Calculated properties

1. diffusion of tungsten atoms along the Σ9 coincidence-site-lattice symmetric tilt boundary (221)[1-10] in fcc rhodium: GGA-PBEsol (remark: the same calculation in r2SCAN missed its lab check) segregation energy from its most stable site in bulk Rh (negative if bound) -0.17 eV